Computed values

Task: estimate the RPBE result for a Fe adatom on Hf(0001) (remark: the same calculation in r2SCAN+rVV10 missed its lab check on barriers; the adatom is metastable, as it's lower once it enters or rearranges the surface; functionals disagree on its spin; the slab's magnetism may be an artefact).
Answer: lowest-barrier direction's hop activation energy 0.148 eV

Task: estimate the PBEsol result for anatase TiO2 with 1 Al for Ti and 1 P for Ti in 16 formula units (lowest arrangement found, stress-free, space group P1, the ideal anatase cell's axes a ≤ b) (remark: not checked against measurements; includes local shifts around the defects).
Answer: polar displacement parallel to a averaged over titanium sites 0.017 angstrom and average polar displacement of Ti along c 0.009 angstrom

Q: What does PBEsol on r2SCAN geometries give for Mg interstitial in a-SnO₂ (Fermi level at mid-gap) (remark: not checked against measurements; a learned potential made the glass)?
A: The most stable charge state is 2 e.

Task: estimate the r2SCAN molecular dynamics result for the recoil ejection of Si from the surface of reconstructed bare β-Si₃N₄(0001) (kick along the outward normal to the Si atom, which has 4 Si-N bonds to the surface and lies 0.61 Å below the highest atom, 1.50 nm² cell at 0 K, one trajectory after a recoil of 19.68 eV).
Answer: pull-back force on Si at 4.74 fs 7.48 eV/Å, pull-back force on Si at 9.93 fs 4.06 eV/Å, pull-back force on Si at 14.57 fs 2.81 eV/Å, pull-back force on Si at 20.62 fs 5.23 eV/Å, pull-back force on Si at 27.5 fs 4.77 eV/Å and pull-back force on Si at 34.11 fs 3.30 eV/Å

Q: What does LAK on r2SCAN geometries give for 2H-CdS (P6₃mc) with Cl substituting for 2.78% of the S, 5.5×10²⁰ cm⁻³ (periodic array of neutral dopants, at the undoped r2SCAN+rVV10 lattice, no spin-orbit coupling) (remark: not checked against measurements)?
A: The impurity potential seen by electrons 0.85 eV from EC at a crystal momentum transfer of 0.47 Å⁻¹ (rms matrix element × V_cell) is 82 eV Å³.

Q: What does rev-vdW-DF2 give for Al/Ru-terminated RuAl(110) with adsorbed CH₃C(CH₃)CH₃ (remark: some starts fell apart, so it may be short-lived)?
A: The shortest C-Ru distance (adsorbate C, surface Ru) is 2.24 angstrom, the shortest H-Ru distance (adsorbate H, surface Ru) is 1.79 angstrom, the length of the longest C-C bond within the adsorbed species is 1.53 angstrom and the C–H bond length in the adsorbate is 1.25 angstrom.

Q: What does LAK with a full core hole on r2SCAN geometries give for an O atom (of a hydroxyl; neighbours In at 2.19 Å (which has 6 O), In at 2.20 Å (6 O), Zn at 2.27 Å (4 O); H at 0.981 Å; 0.98 Å from the defect) at interstitial H (charge +1; as a hydroxyl; nearest metals In at 2.6 Å, In at 2.6 Å, Zn at 2.8 Å, Ga at 3.0 Å and Ga at 3.0 Å) in low-density a-InGaZnO₄ model with ρ = 5.53 g·cm⁻³ (1 eV broadening, energy scale calibrated to ZnO's measured peak) (remark: such values missed their lab check; a learned potential made the glass)?
A: The O K-edge onset energy (σ = 0.25 Mb) is 533.62 eV, the center of mass of the O K-edge XAS spectrum between 528 and 548 eV is 538.96 eV, the O K-edge XAS peak position (1st of 2 peaks) is 535.9 eV and the energy position of oxygen K-edge XANES peak 2 of 2 is 542.0 eV.

Q: What does HISS give for near-interface V_Si in a SiO₂/Si₀.₇₅Ge₀.₂₅(110) stack (Si₀.₇₅Ge₀.₂₅ strained to Si) (6.5 Å into the Si0.75Ge0.25 from interface 2, at a site bonded to 2 Ge + 2 Si, Fermi level at the VBM of Si0.75Ge0.25, against Si) (remark: one site in one model; a nearby site is lower; a lower state of another sort isn't counted; not checked against measurements)?
A: The ΔEf, charge state -2 is 5.96 eV.